Simulation summary

Q: What does DFT-PBEsol give for diffusion of the pair of substitutional S and a vacancy on Si sites along the Σ5 (310)[001] symmetric tilt grain boundary in fluorite NiSi2 (remark: not checked against measurements)?
A: The segregation energy relative to the same defect in bulk NiSi₂ (negative = favourable) is -0.93 eV.